Simulation summary

With rVV10, we obtain for CCl3F3Ge [No. 12] a volume of 21 Å³ per atom.